First-principles data

orthorhombic ZrHfO4 (Pmmn); DFT-LDA; lowest optical phonon at the zone centre (negative if imaginary): 53.15 cm⁻¹; mean electronic relative permittivity: 5.391; long-wavelength refractive index (mean over directions): 2.322
Ga2S3 (R-3c), on the lattice of In2S3; PET-OMat-S (machine-learned potential); lowest optical phonon at the zone centre (negative if imaginary): -85.66 cm⁻¹